Simulation summary

We ran SevenNet-l3i5 (machine-learned potential) on trigonal ordered Na0.5Li0.5CaInF6 in P3 and found that its energy of mixing from NaCaInF6 and LiCaInF6 in the P3 structure is 2.549 meV/atom.